formula  symmetry  method  modulus of rigidity [GPa]  Young's modulus [GPa]
Ba3In2O9W  P-3m1, #164  r²SCAN  76  194
K3Na3O8Sb2  P2, #3  GGA-PBEsol  34  88
La2OTe2  Pmmn  r²SCAN  31  78
Ti3Mn3AlSi2  P-62m  r²SCAN  77  190
CIn2Mo2  P63/mmc, #194  r²SCAN  77  197
Rb3Bi2(PO4)3  C2/c  r²SCAN  32  80
Ag2GeHgTe4  I-42m, #121  r2SCAN+rVV10  13  36
GaNdO12Pb2SrTi3  P1, #1  r²SCAN  69  178
C6TaTi3W2  P63mc, #186  r²SCAN  227  549
Ba3GeNiO4Sc  P4/nmm, #129  r2SCAN+rVV10  41  106
MgSrTe2  P3m1, #156  r2SCAN+rVV10  9.9  27.1
B-vanadium pentoxide  -  r2SCAN+U+rVV10  71  184
Ba4O12W2Zr  R-3m, #166  r²SCAN  45  117
Rb4KCuO3  Immm  r²SCAN  8  21
Ac3AlN  Pm-3m  r²SCAN  40  99
AgZn2ScO4  P-3m1  r²SCAN  40  109